Computed values

Formula  Space group  Functional  Remark  Result
Sn2AsS  R-3m, no. 166  r²SCAN  -  ⟨q_Bader⟩(Sn) 0.92 e; ⟨q_Bader⟩(As) -0.85 e; ⟨q_Bader⟩(S) -0.98 e
V2RuPt  Cmmm, no. 65  r²SCAN  -  C11 399 GPa; C12 188 GPa; C13 183 GPa; C22 335 GPa; C23 190 GPa; C33 349 GPa
Nb2PtSe4S2  C2/m, no. 12  r2SCAN+rVV10  -  D(E_F) with spin-orbit interaction 0.16 per eV per atom
LaIr5Si2  Immm, no. 71  r²SCAN  metallic, and in good metals electrons carry most of the heat  B/G 2.56; compressional wave velocity 4.85 km/s; v_t 2.46 km/s; Debye-averaged speed of sound 2.76 km/s; Debye temperature θ_D 324 K; glass limit of κ_lat 0.85 W/m·K